r2SCAN meta-GGA predicts that ZnHfTiO5 (space group Pmma) has a bulk modulus K of 176 GPa.
r2SCAN meta-GGA gives TaVO3 (space group R3c) a maximum atomic magnetic moment μ_max of 1.84 μB, a spontaneous magnetization of 0.42 T, a modulus of the electron spin polarization P(E_F) of 99 % and a magnetic energy difference ΔE = E_other − E_FM (lowest-energy other order) of 57 meV per magnetic atom.
r²SCAN+rVV10 predicts that CdCN2 (space group R-3m) has a G-modulus of 21 GPa and a Young's modulus E of 59 GPa.
r²SCAN+rVV10 predicts that 2H-VTe2 (space group P63/mmc) has a sliding barrier ΔE_slide of 2.02 meV/Å² and an interlayer slip barrier (harder-to-shear interface if there are two) of 2.02 meV/Å².
r²SCAN+rVV10 predicts that VAs (space group P63/mmc) has a G-modulus of 82 GPa and a Young's modulus E of 197 GPa.
r2SCAN meta-GGA gives KSr15MgAl7Nb8O48 (space group R3m) a bulk modulus K of 177 GPa.
r²SCAN+rVV10, against HSE06's band edges predicts that V_K in K2Ag(HF2)I2 (space group C2221) has a defect acceptor level above the valence band edge of 0.65 eV and a trap depth of the deepest defect level, relative to the nearest band edge of 0.65 eV.
r2SCAN meta-GGA gives Co5NiGeSi (space group Pmmn) a D_calc of 8.61 g/cm^3, a decomposition energy (negative if stable) of 56 meV/atom, a cohesive energy of the solid of 4.73 eV/atom and a N(E_F) of 0.65 per eV per atom.
r2SCAN meta-GGA predicts that ordered ZrGe0.75Si0.25 (space group Pmm2) has a cell volume per atom of 18.4 A^3/atom.
r2SCAN meta-GGA gives HfPt6Sn (space group P4/mmm) a D_calc of 18.79 g/cm^3, a decomposition energy (negative if stable) of -1 meV/atom, a cohesive energy of the solid of 6.25 eV/atom and a N(E_F) of 0.23 per eV per atom.
r2SCAN meta-GGA gives CeFeGe2 (space group Immm) a cell volume per atom of 19.0 A^3/atom.
r2SCAN meta-GGA gives perovskite YScO3 an E_ST (electron) of 0.48 eV and a self-trapped electron level depth of 1.34 eV.